When a 2D form of FeGeOSe in Pca2₁ (2 layers thick) is calculated with r2SCAN+rVV10 (remark: not the ground state; doubtful: the cells may differ in a second way, such as a distortion that only some of them made, so their differences needn't come from the stated change), the cleavage energy is -0.05 J/m².
We ran MACE-MPA-0+D3(BJ) (machine-learned potential) on a 2D form of WMoS₃Se in Pm (2 layers thick) and found that its cleavage energy is 0.51 J/m².
When a 2D form of VSCl in C2/m (1 ML) is calculated with DFT (LDA) (remark: doubtful), the cleavage energy is 0.31 J/m².
We ran HSE06+D3 on a 2D form of YInI₆ in C2 (1 ML) and found that its cleavage energy is 0.11 J/m².
We ran rev-vdW-DF2 on a 2D form of InVCGe in R3m (4 layers thick) and found that its cleavage energy is 0.49 J/m².
We ran rVV10 on a 2D form of WTe₂ in P-6m2 (1 ML) and found that its cleavage energy is 0.41 J/m².
When a 2D form of ZrSe₂ in P-6m2 (5 layers thick) is calculated with HSE06+D3, the cleavage energy is 0.55 J/m².
When a 2D form of GaAlSe₃ in Cmc2₁ (3 layers thick) is calculated with HSE06+D3, the cleavage energy is 0.24 J/m².
We ran HSE06+D3 on a 2D form of LiO₂Cl in P4₂/ncm (3 layers thick) and found that its cleavage energy is 0.25 J/m².
When a 2D form of GeAs₂Te₄ in R-3m (1 ML) is calculated with DFT (LDA), the cleavage energy is 0.30 J/m².
We ran rVV10 on a sheet of ZrTe in P4/nmm (2 layers) and found that its cleavage energy is 0.62 J/m².
We ran rVV10 on a sheet of PbMn2Br6 in C2/m (1 layer) and found that its cleavage energy is 0.24 J/m².
When a 2D form of AgCuS₆ in C2/m (1 ML) is calculated with r2SCAN+D4 (remark: doubtful: the cell's symmetry or starting geometry may have kept it from a lower structure), the cleavage energy is 0.31 J/m².
When a 2D form of MgPSe₃ in R-3 (2 layers thick) is calculated with PET-OMat-S+D3(BJ) (machine-learned potential), the cleavage energy is 0.33 J/m².
We ran rVV10 on a 2D form of TaW₂S₆ in Cm (1 ML) and found that its cleavage energy is 0.49 J/m².
When a sheet of Nb3TeI7 in P3m1 (1 layer) is calculated with rVV10, the cleavage energy is 0.37 J/m².